Calculated properties

CoTeO3 [Pnma], (001) surface, 10.5 Å film | HISS (remark: not the ground state; doubtful: the result may have an error that comes from the set-up or the analysis) | largest single-site spin moment (m_max) 2.670 μ_B
Be₂H₄BNO₃F₂ [R3], Sn_B, 1 of 4 replaced | rVV10 (remark: doubtful: two programs disagree under rVV10) | largest single-site spin moment (m_max) 0.142 μ_B